Crystal  Symmetry  Theory  G-modulus [GPa]  Young's modulus E [GPa]
TmCoO3  Pnma  r2SCAN+U  117  301